DFT results

Compound  Space group  Method  Result
hexagonal InAu3  P6_3/mmc, #194  r2SCAN meta-GGA  electric field gradient Vzz at Au 4.43 ×10²¹ V/m²; EFG asymmetry (Au) 0.61; Au quadrupolar coupling magnitude 58.6 MHz; Au NQR frequency ν_NQR (highest line) 31.1 MHz
tetragonal Sn2Pt4Ca  P4_2/mnm, #136  r2SCAN meta-GGA  electric field gradient Vzz at Pt 8.26 ×10²¹ V/m²; EFG asymmetry (Pt) 0.85
IrBrCl6  C2/c  r²SCAN+rVV10  electric field gradient Vzz at Ir -15.4 ×10²¹ V/m²; EFG asymmetry (Ir) 0.87; Ir quadrupolar coupling magnitude 304 MHz; Ir NQR frequency ν_NQR (highest line) 170 MHz
tetragonal Au2LaBa  P4/mmm, #123  r2SCAN meta-GGA  electric field gradient Vzz at Au -9.16 ×10²¹ V/m²; EFG asymmetry (Au) 0.00; Au quadrupolar coupling magnitude 121 MHz; Au NQR frequency ν_NQR (highest line) 60.6 MHz
Sr5Bi3O  I4/mcm  r²SCAN+rVV10  electric field gradient Vzz at O -0.52 ×10²¹ V/m²; EFG asymmetry (O) 0.01; O quadrupolar coupling magnitude 0.325 MHz; O NQR frequency ν_NQR (highest line) 0.097 MHz
tetragonal AuAg  I4_1/amd, #141  r2SCAN meta-GGA  electric field gradient Vzz at Au -2.19 ×10²¹ V/m²; EFG asymmetry (Au) 0.00; Au quadrupolar coupling magnitude 28.9 MHz; Au NQR frequency ν_NQR (highest line) 14.5 MHz
tetragonal AuZr2  I4/mmm, #139  r2SCAN meta-GGA  electric field gradient Vzz at Au -22.1 ×10²¹ V/m²; EFG asymmetry (Au) 0.00
orthorhombic Al6GaAu2  Immm, #71  r2SCAN meta-GGA  electric field gradient Vzz at Au -1.68 ×10²¹ V/m²; EFG asymmetry (Au) 0.54; Au quadrupolar coupling magnitude 22.2 MHz; Au NQR frequency ν_NQR (highest line) 11.6 MHz
tetragonal AuIrY2C  P4/mmm, #123  r2SCAN meta-GGA  electric field gradient Vzz at Ir -68.2 ×10²¹ V/m²; EFG asymmetry (Ir) 0.00; Ir quadrupolar coupling magnitude 1346 MHz; Ir NQR frequency ν_NQR (highest line) 673 MHz
YbAuIn2  Cmcm  r2SCAN meta-GGA  electric field gradient Vzz at Au 6.68 ×10²¹ V/m²; EFG asymmetry (Au) 0.35; Au quadrupolar coupling magnitude 88.3 MHz; Au NQR frequency ν_NQR (highest line) 45.0 MHz
monoclinic Sn2Ga2Au2Pt  C2/m, #12  r2SCAN meta-GGA  electric field gradient Vzz at Pt 7.93 ×10²¹ V/m²; EFG asymmetry (Pt) 0.32; electric field gradient Vzz at Au -9.95 ×10²¹ V/m²; EFG asymmetry (Au) 0.68; Au quadrupolar coupling magnitude 132 MHz; Au NQR frequency ν_NQR (highest line) 70.7 MHz
BaSrCa2Pt  P4/mmm  r2SCAN meta-GGA  electric field gradient Vzz at Pt 3.15 ×10²¹ V/m²; EFG asymmetry (Pt) 0.00
monoclinic Au5Pt2Ba5  C2/m, #12  r2SCAN meta-GGA  electric field gradient Vzz at Pt 24.5 ×10²¹ V/m²; EFG asymmetry (Pt) 0.08
orthorhombic IrSc3  Immm, #71  r2SCAN meta-GGA  electric field gradient Vzz at Ir -28.7 ×10²¹ V/m²; EFG asymmetry (Ir) 0.02; Ir quadrupolar coupling magnitude 567 MHz; Ir NQR frequency ν_NQR (highest line) 283 MHz
orthorhombic IrLu3  Pnma, #62  r2SCAN meta-GGA  electric field gradient Vzz at Ir 17.3 ×10²¹ V/m²; EFG asymmetry (Ir) 0.50; Ir quadrupolar coupling magnitude 342 MHz; Ir NQR frequency ν_NQR (highest line) 178 MHz
monoclinic HgRbCsBr4  P2_1/m, #11  r²SCAN+rVV10  electric field gradient Vzz at Hg -6.30 ×10²¹ V/m²; EFG asymmetry (Hg) 0.39; Hg quadrupolar coupling magnitude 59.0 MHz; Hg NQR frequency ν_NQR (highest line) 30.2 MHz